{"compound": "Au_Ti substitutional defect in amorphous TiN", "system": "arithmetic mean over sites", "method": "RPBE on r2SCAN geometries", "remark": "not checked against measurements; a learned potential made the glass; some hops differ from the host atom's; other atoms move most in some hops; some hops don't start from their lowest state; only 2 sites gave a value; sites were chosen for an easy hop of the host's atom", "Q − Q_self for the vacancy hop, with Ti as the self-diffusing atom (barrier difference less binding) [eV]": -1.21}
{"compound": "Mg_Ti substitutional defect in amorphous Ru50Ti50", "system": "arithmetic mean over sites", "method": "PBEsol on r2SCAN geometries", "remark": "the same calculation in r2SCAN missed its lab check; a learned potential made the glass; only 1 site gave a value; sites were chosen for an easy hop of the host's atom", "Q − Q_self for the vacancy hop, with Ti as the self-diffusing atom (barrier difference less binding) [eV]": -0.54}